Calculated properties

| compound | space group | theory | smallest principal effective mass of holes [m_e] | largest principal effective mass of holes [m_e] | VB1–VB2 splitting at the VBM [eV] | smallest splitting between the lowest and next conduction bands near the conduction band minimum [eV] | minimum splitting between the top two valence bands near the VBM [eV] |
|---|---|---|---|---|---|---|---|
| CaPb(BO3)2 | R-3 | a calculation of effective masses (r²SCAN on HSE06+D3's structure, without spin-orbit coupling) | 2.01 | 6.62 | 0.49 | 4.45 | 0.10 |